Calculated properties

cubic Ta5Ti3 (space group Im-3m)
functional: PET-OMat-S (machine-learned potential)
E_f: 0.1 eV atom⁻¹

orthorhombic ordered Ti1.5Hf1.5V (space group Immm)
functional: SOGGA
remark: doubtful: it includes the strain energy of another functional's geometry
E_f: 0.2 eV atom⁻¹

monoclinic ordered Ba0.5Ca0.5Mn4As2 (space group P2/m)
functional: r²SCAN+rVV10
remark: doubtful: it includes the strain energy of another functional's geometry
E_f: -0.5 eV atom⁻¹

cubic KAlHfTiO6 (space group F-43m)
functional: MACE-MPA-0 (machine-learned potential)
E_f: -2.4 eV atom⁻¹

orthorhombic ordered Hf0.5Ti0.5TaSi2 (space group Pmmm)
functional: rMS-RPBEl
remark: doubtful: it includes the strain energy of another functional's geometry
E_f: -0.3 eV atom⁻¹

hexagonal Au2AgCu2In (space group P-6m2)
functional: r²SCAN-L
remark: doubtful: it includes the strain energy of another functional's geometry
E_f: 0.0 eV atom⁻¹

Ti2NbN3 (space group Immm)
functional: BLYP
remark: doubtful: it includes the strain energy of another functional's geometry
E_f: -1.4 eV atom⁻¹

tetragonal Mg4PbP2Sb2 (space group P4/mmm)
functional: PBEsol
E_f: -0.2 eV atom⁻¹